DFT results

When a defect pair of a substitutional Au atom and a substitutional Al atom in diamond cubic silicon (space group Fd-3m, #227) (charge +1, spin 1/2, about Cs symmetry, nucleus: Si with 3 Si at 2.34 to 2.36 Å and 1 Al at 2.42 Å, 6.13 Å from the atom with the most spin) is calculated with hybrid DFT (HSE06), the integrated spin magnetization in the atom's Voronoi volume is 0.038 electrons, the s-projected spin magnetization within the atom's PAW sphere is 0.002 electrons and the PAW-sphere p spin population of the atom is 0.017 electrons.